Simulation summary

r2SCAN on r2SCAN+rVV10 geometries run on hydroxylated α-cristobalite SiO2(101) (single silanols, 4.9 OH/nm²), Sb atom (in ClHOSb; bonded to O and Cl, and to O of the surface) of the adsorbed product of the step O-SbCl2* + H2O → O-SbCl(OH)* + HCl (earlier: SbCl3 binds at O-H and loses Cl as HCl), coverage 0.61 per nm² (remark: the product may have lower forms) finished: Bader charge of Sb (ground state) = 1.86 e
DFT (r2SCAN) run on HfN (space group Fm-3m), Sb migration by the vacancy mechanism, on N's site, paired with a vacancy of N finished: Bader charge of Sb (at the transition state) = -1.49 e, magnetic moment of Sb (at the transition state) = 0 μB, relaxation volume (at the transition state) = 31.5 Å³, shortest Sb-Hf distance (at the transition state) = 2.52 Å, shortest Sb-N distance (at the transition state) = 3.03 Å
DFT (r2SCAN) run on Os (space group P63/mmc, #194), vacancy-mediated antimony diffusion, on Os's site, paired with a vacancy of Os finished: Bader charge of Sb (at the transition state) = 0.60 e, magnetic moment of Sb (at the transition state) = 0 μB, relaxation volume (at the transition state) = 4.4 Å³, shortest Sb-Os distance (at the transition state) = 2.62 Å
DFT (r2SCAN) run on antimony in place of an titanium atom in amorphous TiSi, mean over sites (remark: a learned potential made the glass) finished: Bader charge of Sb = -0.44 e, Bader volume of Sb = 22.6 Å³, magnetic moment of Sb = 0 μB, distance from Sb to its nearest atom = 2.66 Å
DFT (r2SCAN) run on NbSi2 (space group P6222, #180), vacancy-mediated antimony diffusion, on Si's site, paired with a vacancy of Si finished: Bader charge of Sb (at the transition state) = -0.41 e, magnetic moment of Sb (at the transition state) = 0 μB, relaxation volume (at the transition state) = 10.4 Å³, shortest Sb-Nb distance (at the transition state) = 2.67 Å, shortest Sb-Si distance (at the transition state) = 2.69 Å